DFT results

According to PET-OMat-S (machine-learned potential), VMnLiF6 in P42nm (-2.25% biaxial strain in the (110) plane, other dimensions held) has an elastic strain energy of 6.995 meV atom⁻¹ and an average in-plane stress (σxx + σyy)/2 (tensile > 0) of -4.306 GPa. According to SevenNet-0 (machine-learned potential), NbTaO5 in Cm (+4.5% shear strain between [100] and [010]) has an elastic strain energy of 1.954 meV atom⁻¹ and a tangential stress of 0.986 GPa. At the PET-OMAD-S (machine-learned potential) level, Hf2Ti2C3N in R-3m (+1.5% uniaxial strain along [0001]) shows an elastic strain energy of 2.937 meV atom⁻¹ and a uniaxial stress (tension positive) of 5.779 GPa. At the PET-OMat-S (machine-learned potential) level, ordered Sn0.5Ge0.5Te in Pm (+3% biaxial strain in the (001) plane, other dimensions held) shows an elastic strain energy of 13.38 meV atom⁻¹ and an average in-plane stress (σxx + σyy)/2 (tensile > 0) of 2.026 GPa. At the SevenNet-l3i5+D3(BJ) (machine-learned potential) level, ordered WSe0.25S1.75 in R3m (+0.5% biaxial strain in the (0001) plane) shows an elastic strain energy of 0.739 meV atom⁻¹ and an average in-plane stress (σxx + σyy)/2 (tensile > 0) of 1.326 GPa. According to MACE-MPA-0 (machine-learned potential), SnTiSr2O6 in P4/mmm (+1% uniaxial strain along [100]) has an elastic strain energy of 0.928 meV atom⁻¹ and a uniaxial stress (tension positive) of 2.269 GPa. At the PET-OMAD-S (machine-learned potential) level, ZrSnGe2Si2N8 in Pm (+1.5% biaxial strain in the (010) plane) shows an elastic strain energy of 5.785 meV atom⁻¹ and an average in-plane stress (σxx + σyy)/2 (tensile > 0) of 4.671 GPa. At the PET-OMAD-S+D3(BJ) (machine-learned potential) level, CsO3Cl in Pmn21 (+4.5% biaxial strain in the (100) plane, other dimensions held) shows an elastic strain energy of 7.980 meV atom⁻¹ and an average in-plane stress (σxx + σyy)/2 (tensile > 0) of 1.363 GPa.